compound & space group & method & result \\
\hline
BaCaO2 & Pnma & r2SCAN meta-GGA & percentage lattice strain Δa/a at 1% volume dilatation 0.29; percentage b-axis strain at 1% volumetric strain 0.40; percent change in lattice parameter c per 1% change in volume 0.31 \\
La$_{3}$NbO$_{7}$ (lanthanum niobium oxide) & No. 63 & r2SCAN meta-GGA & percentage lattice strain Δa/a at 1% volume dilatation 0.14; percentage b-axis strain at 1% volumetric strain 0.54; percent change in lattice parameter c per 1% change in volume 0.31 \\
Ba5Ta4O15 & P-3m1 & r2SCAN meta-GGA & percentage lattice strain Δa/a at 1% volume dilatation 0.28; percent change in lattice parameter c per 1% change in volume 0.44 \\
Ba$_{3}$NbF$_{10}$ (barium niobium fluoride) & No. 63 & r2SCAN meta-GGA & percentage lattice strain Δa/a at 1% volume dilatation 0.33; percentage b-axis strain at 1% volumetric strain 0.40; percent change in lattice parameter c per 1% change in volume 0.27 \\
Ru$_{3}$Al$_{2}$B$_{2}$ (ruthenium aluminum boride) & No. 65 & r2SCAN meta-GGA & percentage lattice strain Δa/a at 1% volume dilatation 0.32; percentage b-axis strain at 1% volumetric strain 0.38; percent change in lattice parameter c per 1% change in volume 0.30 \\
CuAlTeSe & I212121 & r2SCAN meta-GGA & percentage lattice strain Δa/a at 1% volume dilatation 0.37; percentage b-axis strain at 1% volumetric strain 0.32; percent change in lattice parameter c per 1% change in volume 0.31 \\
BiAl2Te4 & No. 126 & r2SCAN+rVV10 & percentage lattice strain Δa/a at 1% volume dilatation 0.41; percent change in lattice parameter c per 1% change in volume 0.18 \\
double perovskite lanthanum zinc titanate & - & r2SCAN meta-GGA & percentage lattice strain Δa/a at 1% volume dilatation 0.24; percentage b-axis strain at 1% volumetric strain 0.45; percent change in lattice parameter c per 1% change in volume 0.29 \\
InGaAlSb$_{3}$ (indium gallium aluminum antimonide) & No. 44 & r2SCAN+rVV10 & percentage lattice strain Δa/a at 1% volume dilatation 0.34; percentage b-axis strain at 1% volumetric strain 0.34; percent change in lattice parameter c per 1% change in volume 0.32 \\
X2 phase YSO & - & r2SCAN meta-GGA & percentage lattice strain Δa/a at 1% volume dilatation 0.18; percentage b-axis strain at 1% volumetric strain 0.43; percent change in lattice parameter c per 1% change in volume 0.37 \\
4H-tin disulfide & - & r2SCAN+rVV10 & percentage lattice strain Δa/a at 1% volume dilatation 0.09; percent change in lattice parameter c per 1% change in volume 0.82 \\
ordered Mg$_{0.125}$Zn$_{0.875}$O & No. 156 & r2SCAN meta-GGA & percentage lattice strain Δa/a at 1% volume dilatation 0.32; percent change in lattice parameter c per 1% change in volume 0.35 \\
ThPd$_{2}$Si$_{2}$ (thorium palladium silicide) & No. 139 & r2SCAN meta-GGA & percentage lattice strain Δa/a at 1% volume dilatation 0.37; percent change in lattice parameter c per 1% change in volume 0.27 \\
Y5Ni2Bi & I4/mcm & r2SCAN meta-GGA & percentage lattice strain Δa/a at 1% volume dilatation 0.28; percent change in lattice parameter c per 1% change in volume 0.43 \\
Dy$_{5}$Ni$_{2}$Sb (dysprosium nickel antimonide) & No. 140 & r2SCAN meta-GGA & percentage lattice strain Δa/a at 1% volume dilatation 0.28; percent change in lattice parameter c per 1% change in volume 0.44 \\
intermetallic SrAg$_{2}$Sn$_{2}$ & No. 139 & r2SCAN meta-GGA & percentage lattice strain Δa/a at 1% volume dilatation 0.40; percent change in lattice parameter c per 1% change in volume 0.20 \\